First-principles data

Q: What does HSE06 hybrid DFT give for Co3RuNi4Si4 in Cm?
A: The spin polarization near E_F is 4.09 % and the highest spin magnetic moment among all atomic sites is 1.653 μ_B.